Compound  Case  Theory  Remark  Result
clean Ru(0001)  reaction Ru(tmm)(CO)3 → Ru(tmm)(CO)2* + CO* (Ru(tmm)(CO)3 = tricarbonyl(trimethylenemethane)ruthenium) at a full inhibitor layer of trimethoxy(propyl)silane (bound by Si(nPr)(OMe)3 → SiC6H15O3* + ½ H2; 1.9 per nm²), 1.57 nm² supercell, gas pressure 10 Pa  transition-state theory on optB88-vdW//r2SCAN+rVV10  not checked against measurements; from a constrained structure, not a true saddle; the inhibitors move aside, over an unknown barrier; the top may be a constrained point on the way into the layer; with estimated vibrations  log k (base 10, k in s⁻¹) for the surface reaction from the adsorbed state at 250 °C 1.1
clean Mo(110)  reaction [C6H17N2Si]* + Mo(cht)(CO)3 → [C6H17N2Si]Mo(cht)(CO)2* + CO (Mo(cht)(CO)3 = tricarbonyl(cycloheptatriene)molybdenum) at a full inhibitor layer of bis(dimethylamino)dimethylsilane (bound by SiMe2(NMe2)2 → SiC6H17N2* + ½ H2; 2.0 per nm²), 1.54 nm² supercell, gas pressure 10 Pa  transition-state theory on rev-vdW-DF2//r2SCAN+rVV10  not checked against measurements; an unconfirmed saddle; with estimated vibrations  log k (base 10, k in s⁻¹) for the surface reaction from the adsorbed state at 250 °C -6.2
a-Si₃N₄ with an areal density of 4.3 per nm² for NH₂ and 4.3 per nm² for NH  reaction [C2H3O2]* + Hf(OiPr)4 → OiPr* + [C2H3O2]Hf(OiPr)3 (Hf(OiPr)4 = tetraisopropoxohafnium) at a full inhibitor layer of acetic acid (bound by AcOH + NH2* → C2H3O2* + NH3; 4.3 per nm²), less one molecule per cell,, 1.16 nm² supercell, gas pressure 10 Pa  transition-state theory on optB88-vdW//r2SCAN+rVV10  not checked against measurements; crowded by its periodic images; from a constrained structure, not a true saddle; its edge-sharing tetrahedra may be unusually reactive; one patch of a glass that a learned potential made; the slab has a lower form; with estimated vibrations  log k (base 10, k in s⁻¹) for the surface reaction from the adsorbed state at 250 °C -6.3
amorphous Al₂O₃ with 7.2 OH/nm²  reaction Mo(MeCp)(CO)2(NO) → Mo(MeCp)(CO)(NO)* + CO (Mo(MeCp)(CO)2(NO) = dicarbonyl(methylcyclopentadienyl)(nitrosyl)molybdenum) at a full inhibitor layer of bis(dimethylamino)dimethylsilane (bound by SiMe2(NMe2)2 + H* → SiC4H12N* + C2H7N; 1.8 per nm²), 1.11 nm² supercell, gas pressure 10 Pa  transition-state theory on HSE06-D3(BJ)//r2SCAN+rVV10  not checked against measurements; an unconfirmed saddle; one patch of a glass that a learned potential made; the slab has a lower form; with estimated vibrations  log k (base 10, k in s⁻¹) for the surface reaction from the adsorbed state at 250 °C -8.7
amorphous SiO₂ with 4.1 OH/nm²  reaction [C2H3O2]* + MoO2Cl2 → Cl* + [C2H3O2]MoO2Cl at a full inhibitor layer of acetic acid (bound by AcOH + OH* → C2H3O2* + H2O; 3.4 per nm²), 1.45 nm² supercell, gas pressure 10 Pa  transition-state theory on ωB97M-V//r2SCAN+rVV10  not checked against measurements; a higher saddle may lie on the way; an unconfirmed saddle; one patch of a glass that a learned potential made; the slab has a lower form; with estimated vibrations  log k (base 10, k in s⁻¹) for the surface reaction from the adsorbed state at 400 °C 1.5
clean Cu(111)  reaction Mo(MeCp)(CO)2(NO) → C8H6MoNO3* + H* (by C-H scission; Mo(MeCp)(CO)2(NO) = dicarbonyl(methylcyclopentadienyl)(nitrosyl)molybdenum), 0.88 nm² supercell, gas pressure 10 Pa  transition-state theory on rev-vdW-DF2//r2SCAN+rVV10  this method missed its lab check on sticking probabilities; a lower path may exist; with estimated vibrations  log k (base 10, k in s⁻¹) for the surface reaction from the adsorbed state at 250 °C -1.8
amorphous HfO₂ with 6.7 OH/nm²  reaction MoCl5 → MoCl4* + Cl* at a full inhibitor layer of acetic acid (bound by AcOH + OH* → C2H3O2* + H2O; 6.7 per nm²), less one molecule per cell,, 1.19 nm² supercell, gas pressure 10 Pa  transition-state theory on optB88-vdW//r2SCAN+rVV10  not checked against measurements; a higher saddle may lie on the way; an unconfirmed saddle; one patch of a glass that a learned potential made; with estimated vibrations  log k (base 10, k in s⁻¹) for the surface reaction from the adsorbed state at 400 °C -14.2
clean W(110)  reaction Hf(MeCp)2Me(OMe) → Hf(MeCp)2(OMe)* + Me* (Hf(MeCp)2Me(OMe) = methoxo(methyl)bis(methylcyclopentadienyl)hafnium) at a full inhibitor layer of butylphosphonic acid (bound by BuPO3H2 → PC4H10O3* + ½ H2; 5.4 per nm²), less one molecule per cell,, 1.48 nm² supercell, gas pressure 10 Pa  transition-state theory on optB88-vdW//r2SCAN+rVV10  not checked against measurements; from a constrained structure, not a true saddle; the inhibitors move aside, over an unknown barrier; the reference layer relaxed to a lower form; with estimated vibrations  log k (base 10, k in s⁻¹) for the surface reaction from the adsorbed state at 250 °C -52.3
bare TiN(100)  reaction Si2Cl6 → Si(SiCl3)Cl2* + Cl*, 1.16 nm² cell, gas at 10 Pa  transition-state theory on rev-vdW-DF2//r2SCAN+rVV10  this method missed its lab check on sticking probabilities; a lower path may exist; an unconfirmed saddle; the adsorbed molecule has a nearly broken bond; with estimated vibrations  log k (base 10, k in s⁻¹) for the surface reaction from the adsorbed state at 250 °C 10.1
native oxide of molybdenum, modeled as amorphous MoO₃ with 4.1 OH per nm²  reaction HfCp(NMe2)3 → Hf(C5H5)(NMe2)2* + NMe2* (HfCp(NMe2)3 = (cyclopentadienyl)tris(dimethylamido)hafnium), 1.46 nm² supercell, gas pressure 10 Pa  transition-state theory on rev-vdW-DF2//r2SCAN+rVV10  this method missed its lab check on sticking probabilities; a lower path may exist; an electron probably moves on adsorption; one patch of a glass that a learned potential made; the path was followed in a higher electronic state; with estimated vibrations  log k (base 10, k in s⁻¹) for the surface reaction from the adsorbed state at 250 °C 7.2
Cu₂O(100) surface bearing 5.6 bridging OH groups per nm², representing the native oxide of copper  reaction O-H* + Ru(EtCp)2 → O-Ru(EtCp)* + EtCpH (Ru(EtCp)2 = bis(ethylcyclopentadienyl)ruthenium), 1.43 nm² supercell, gas pressure 10 Pa  transition-state theory on rev-vdW-DF2//r2SCAN+rVV10  this method missed its lab check on sticking probabilities; with estimated vibrations  log k (base 10, k in s⁻¹) for the surface reaction from the adsorbed state at 250 °C -6.5
Cl-terminated Si₀.₅Ge₀.₅(100)-(2×1) (one Cl per dimer atom)  reaction B2H6 → B2H5* + H*, 1.22 nm² supercell, gas pressure 10 Pa  transition-state theory on HSE06-D3(BJ)//r2SCAN+rVV10  r2SCAN+rVV10 missed its lab check on sticking probabilities; a lower path may exist; one random arrangement of the alloy; with estimated vibrations  log k (base 10, k in s⁻¹) for the surface reaction from the adsorbed state at 250 °C -6.9